We ran mBJ on trigonal Mg2Hg3ZnS6 in P3m1, trigonal (external pressure of 2 GPa) and found that its hole mass (harmonic mean over directions) is 0.576 m_e.

When trigonal BaAg2C2O6 in P-3, trigonal is calculated with LDA (remark: doubtful), the hole mass (harmonic mean over directions) is 2.843 m_e.

When C12H30I4N2 in C2/m (at 6 GPa) is calculated with PBEsol+D3(BJ) (remark: doubtful), the hole mass (harmonic mean over directions) is 2.180 m_e.

We ran PBEsol on tetragonal CuCd2GaS4 in I-42m, tetragonal (-1.5% uniaxial deformation along [001], cell otherwise fixed) and found that its hole mass (harmonic mean over directions) is 0.412 m_e, its energy relative to the unstrained cell is 1.686 meV/atom and its uniaxial stress, positive in tension is -1.498 GPa.

When monoclinic BeZn3SSe3 in Cm, monoclinic is calculated with r2SCAN, the hole mass (harmonic mean over directions) is 0.353 m_e.

When orthorhombic LiCuAlGaSe4 in Ama2, orthorhombic is calculated with PBEsol, the hole mass (harmonic mean over directions) is 0.269 m_e and the energy relative to the I-4 order is 1.495 meV/atom.

When scheelite-type KTcO4 (under biaxial strain of -1.6% in the (001) plane) is calculated with PBEsol (remark: doubtful), the hole mass (harmonic mean over directions) is 4.627 m_e.

We ran r2SCAN on Cs3TcO4 in I-42m (remark: doubtful) and found that its hole mass (harmonic mean over directions) is 4.329 m_e.

We ran AM05 on monoclinic Ca3V2O8 in C2, monoclinic and found that its hole mass (harmonic mean over directions) is 2.259 m_e.

We ran r²SCAN+SOC on orthorhombic PbZrO3 in Amm2, orthorhombic and found that its hole mass (harmonic mean over directions) is 0.613 m_e.

We ran PBEsol on hexagonal Gd2O3 in P-3m1 (+1.6% biaxial strain in the (11-20) plane) and found that its hole mass (harmonic mean over directions) is 1.012 m_e, its largest spin moment on one atom is 6.779 μB, its energy relative to the unstrained cell is 3.751 meV/atom and its mean in-plane stress, positive in tension is 2.914 GPa.

We ran SCAN+rVV10 on tetragonal Cu2ZnZrSe4 in I-42m, tetragonal (remark: doubtful) and found that its hole mass (harmonic mean over directions) is 1.891 m_e.